Simulation summary

Task: estimate the r2SCAN result for the (100) surface of KTlRe2O8 (P1) (another cut).
Answer: specific surface energy 0.2 J m⁻²

Q: What does r2SCAN+rVV10 give for Ta2W3GeSi9 (I4mm)?
A: The volume per atom is 14 Å3/atom.

Task: estimate the HSE06 with spin-orbit coupling where it matters, averaged at 300 K, over all directions result for C1 Si1 (Pbca, No. 61) (carriers: both).
Answer: HSE06 mean hole effective mass mh* 0.84 m_e
When C1 Si1 (4H, P63mc) is measured, the hole mass is 1 m_e (density-of-states).

Task: estimate the r2SCAN+rVV10 result for Dy1 Ga1 Sb2 (C222_1, No. 20).
Answer: formation energy per atom -0.7 eV per atom

Task: estimate the r2SCAN result for Zn (Im-3m).
Answer: magnetization M 0.0 Bohr magnetons per atom

Task: estimate the HSE06 result for Co1 Sb1 Te1 (Pca2_1, No. 29).
Answer: calculated smallest direct gap 0.81 eV

Task: estimate the HSE06 result for Ba2 O6 Te1 Zr1 (Cm, No. 8).
Answer: calculated smallest direct gap 3.33 eV and calculated Eg (with SOC) 3.05 eV

Task: estimate the r2SCAN result for Cu6 Mg1 Zn5 (C2/m, No. 12).
Answer: shear modulus 43 GPa and modulus of elasticity in tension 115 GPa